Simulation summary

Formula, Space group, Functional, Width of the hyperbolic range of photon energy [eV], Chroma C*, Lightness L*, Redness a*, Yellowness b*, Least plasma energy over polarisations [eV]
Au3Zn, I4/mmm, DFT (r2SCAN), 0.00, 17, 85, 9, 14, 5.85